Calculations on an O atom (bonded to 2 In, 1 Ga and 1 Zn; 3.83 Å from the defect) at an O vacancy holding one H (charge -1; as H on metal; the missing O was bonded to 2 In and 1 Ga; nearest metals Ga at 1.8 Å, In at 2.2 Å, In at 2.5 Å, Ga at 3.2 Å and In at 3.5 Å) in amorphous InGaZnO4 of low density (5.24 g/cm³) with r²SCAN (remark: such values missed their lab check; a learned potential made the glass; metals trap two of the electrons, and in HSE06 such forms are almost never as stable as charge +1; includes a lasting rearrangement of the glass) yield a ¹⁷O quadrupole coupling C_Q (eQV_zz/h) of -2.73 MHz and a ηQ of 0.70.